Computed values

We ran TASK on r2SCAN geometries on Zn2SnO4 (P4122), with 6.25% of Zn replaced by Ta (1.5 × 10^21 cm^-3) (periodic array of neutral dopants, site beside 6 O, at the undoped r2SCAN lattice, site symmetry 1, no spin-orbit coupling) (remark: not checked against measurements; its carriers are neither clearly free nor bound) and found that its computed mean energy of the second-lowest minority-spin impurity band in the gap (above the valence band edge) is 2.09 eV, its computed bottom of the second-lowest minority-spin impurity band in the gap (above the valence band edge) is 1.82 eV, its computed top of the second-lowest minority-spin impurity band in the gap (above the valence band edge) is 2.17 eV, its filling of the second-lowest minority-spin impurity band in the gap is 100 %, its share on Ta of the second-lowest minority-spin impurity band in the gap is 6 % and its share on Ta's neighbors of the second-lowest minority-spin impurity band in the gap is 30 %.